Simulation summary

[HISS+SOC] TaPt intermetallic (space group Pmma): density of states within about 0.2 eV of the Fermi level = 0.584 states/eV per atom, mean Fermi velocity = 4.422 10⁵ m/s
[r2SCAN] Ni5Sn intermetallic (space group Cmmm): density of states within about 0.2 eV of the Fermi level = 0.965 states/eV per atom, spin polarisation near the Fermi level = -60.13 %, largest spin moment on one atom = 0.517 μB
[r2SCAN] TaNbCo3Cu intermetallic (space group R3m), biaxial ε_∥ = -1.5%, (0001) plane: density of states within about 0.2 eV of the Fermi level = 1.089 states/eV per atom, energy relative to the unstrained cell = 8.331 meV/atom, mean in-plane stress, positive in tension = -7.210 GPa
[PBEsol] calcium silver zinc silicide CaAgZnSi2 (space group I-4m2), biaxial ε_∥ = +3%, (001) plane: density of states within about 0.2 eV of the Fermi level = 0.230 states/eV per atom, mean in-plane stress, positive in tension = 4.001 GPa
[HSE06] CaGa3Ge (space group Cm): density of states within about 0.2 eV of the Fermi level = 0.226 states/eV per atom
[vdW-DF2] Ta2V3Ni intermetallic (space group R-3m): density of states within about 0.2 eV of the Fermi level = 1.270 states/eV per atom
[HISS+SOC] SrCaPtCu intermetallic (space group F-43m): density of states within about 0.2 eV of the Fermi level = 0.423 states/eV per atom, mean Fermi velocity = 6.672 10⁵ m/s
[optPBE-vdW] Mo3TiC2P2 (space group P3m1): density of states within about 0.2 eV of the Fermi level = 0.534 states/eV per atom
[LDA] copper silicide Cu2Si (space group Fm-3m), using the Cu2Ge cell parameters: density of states within about 0.2 eV of the Fermi level = 0.376 states/eV per atom, mean Fermi velocity = 10.54 10⁵ m/s
[PBEsol] Ti2TaMo3 intermetallic (space group Cmmm), uniaxial [100] strain of +2%, laterally clamped: density of states within about 0.2 eV of the Fermi level = 1.471 states/eV per atom, energy relative to the unstrained cell = 4.911 meV/atom, uniaxial stress, positive in tension = 4.916 GPa
[PBEsol] barium nickel gold arsenide Ba2NiAuAs2 (space group P-6m2): density of states within about 0.2 eV of the Fermi level = 0.594 states/eV per atom, shear modulus (Hill average) = 29.50 GPa, Young's modulus (Hill average) = 76.67 GPa, elastic constant C11 = 117.5 GPa, elastic constant C12 = 63.93 GPa, elastic constant C13 = 34.55 GPa
[optB88-vdW] HfAg2 intermetallic (space group P4/nmm) (remark: doubtful): density of states within about 0.2 eV of the Fermi level = 0.273 states/eV per atom
[HSE06] NiAs-type SnAu, +1% [0001] uniaxial strain: density of states within about 0.2 eV of the Fermi level = 0.329 states/eV per atom, mean Fermi velocity = 11.37 10⁵ m/s, energy relative to the unstrained cell = 0.762 meV/atom, uniaxial stress, positive in tension = 1.243 GPa
[LDA] TiTa2Ru5Al2 intermetallic (space group P4/mmm): density of states within about 0.2 eV of the Fermi level = 0.380 states/eV per atom
[r2SCAN] FeB-type hafnium monosilicide (space group Pnma), [010]–[100] shear strain: +3.38%: density of states within about 0.2 eV of the Fermi level = 0.207 states/eV per atom, energy relative to the unstrained cell = 9.218 meV/atom, shear stress = 5.165 GPa
[PBEsol] In2B3P5 (space group Imm2): density of states within about 0.2 eV of the Fermi level = 0.120 states/eV per atom, shear modulus (Hill average) = 56.50 GPa, Young's modulus (Hill average) = 142.1 GPa, Poisson's ratio (Hill average) = 0.257, longitudinal speed of sound in a polycrystal = 6.258 km/s, transverse speed of sound in a polycrystal = 3.577 km/s